Simulation summary

We ran GGA-PBEsol on the (1 0 1) surface plane of Ti5AlSb2 [I4/mcm] (thickness t = 4.6 Å) and found that its γ_surf is 1.67 J/m².